Calculated properties

Calculations on neutral interstitial O in FePd2Cu (P4/mmm, tetragonal) (32-atom supercell, elemental reference states) with HSE06 hybrid DFT (remark: doubtful: it includes the strain energy of another functional's geometry) yield a defect formation energy of 1.21 eV.